Computed values

Calculations on rock-salt HfC in No. 225 ((110) plane strained biaxially by +0.5%) with DFT-PBEsol yield a crystal density of 12.84 g/cc, a ⟨dNN⟩ of 2.306 Å, a min. C–1NN distance of 2.306 Å, a maximum first-shell bond length around carbon of 2.315 Å and a lattice strain perpendicular to the (110) planes of -0.247 %. When unstrained HfC (cubic, Fm-3m) is measured, the density is 12.7 g/cm³.
Calculations on Lu₂VPO₈ in No. 119 with DFT-PBEsol yield a crystal density of 6.400 g/cc, a ⟨dNN⟩ of 1.733 Å, a length of lattice vector a of 6.919 Å, a c-axis lattice parameter of 6.068 Å, a mean separation ⟨d⟩ between phosphorus and its 4 closest neighbors of 1.554 Å and a mean separation ⟨d⟩ between vanadium and its 4 closest neighbors of 1.703 Å.
Calculations on A15 V₃Au with DFT-r2SCAN yield a crystal density of 10.25 g/cc, a ⟨dNN⟩ of 2.491 Å, a length of lattice vector a of 4.840 Å and a mean bond length between the V site and its 14 nearest neighbours of 2.812 Å. Experimentally, it has a = 4.88 Å (A15).
Calculations on Hg2STe in R3m with DFT-PBEsol yield a crystal density of 7.775 g/cc, a ⟨dNN⟩ of 2.615 Å, a length of lattice vector a of 4.384 Å, a c-axis lattice parameter of 21.59 Å and a mean bond length between the Hg site and its 4 nearest neighbours of 2.695 Å.
Calculations on TaRhCo₂ in No. 123 with DFT-PBEsol yield a crystal density of 13.34 g/cc, a ⟨dNN⟩ of 2.598 Å, a length of lattice vector a of 3.706 Å, a c-axis lattice parameter of 3.641 Å and a mean bond length between the Rh site and its 12 nearest neighbours of 2.605 Å.
With DFT-r2SCAN, we obtain for HfSnO₄ in No. 141 a crystal density of 7.746 g/cc, a ⟨dNN⟩ of 1.962 Å, a length of lattice vector a of 6.735 Å, a c-axis lattice parameter of 6.828 Å and a mean bond length between the Sn site and its 4 nearest neighbours of 1.937 Å.
Calculations on Li₄SO in No. 123 with DFT-PBEsol yield a crystal density of 1.839 g/cc, a ⟨dNN⟩ of 2.172 Å, a mean separation ⟨d⟩ between oxygen and its 8 closest neighbors of 2.140 Å and a mean separation ⟨d⟩ between sulfur and its 8 closest neighbors of 2.333 Å.
With DFT-PBEsol, we obtain for HfZrC2 in P4/mmm (1 + 1 superlattice) a crystal density of 9.778 g/cc, a ⟨dNN⟩ of 2.319 Å, a length of lattice vector a of 3.279 Å, a c-axis lattice parameter of 4.638 Å, a mean separation ⟨d⟩ between zirconium and its 6 closest neighbors of 2.319 Å and a mean separation ⟨d⟩ between hafnium and its 6 closest neighbors of 2.319 Å.